First-principles data

- SrSc₄Mg₅ (space group P4/mmm): r2SCAN average volume per atom 25.6 Å³/atom
- Rh₆CuGa₅ (space group Cmmm): r2SCAN real part of the dielectric constant at a wavelength of 633 nm 2.9, imaginary part of the relative permittivity at 633 nm 19